Computed values

According to G0W0 from r2SCAN + r2SCAN relaxation energies, substitutional C on the In site in InAl3P4 (P-43m) (an ordered alloy) (remark: a charge may not be stable; the host's gap may be too narrow; not converged with the cell's size; not checked against measurements) has a charge-state transition level (+/0) referenced to the VBM of 1.81 eV and a charge-state transition level (0/−) referenced to the VBM of 1.91 eV.
At the r2SCAN+rVV10 level, the band of the O-H stretch of OH bonded to Si (one mode per cell) at the reacting site before the step O-MoOCl3* + H → O-MoOCl2* + HCl (earlier: MoOCl4 binds at O-H and loses Cl as HCl) on low-cristobalite SiO2(101) (single-silanol coverage: 4.9 nm⁻²) (1.6 nm² cell) shows an average length of the stretching bonds of 0.962 Å and a Cartesian interatomic force constant along the bond of 49.7 eV/Å².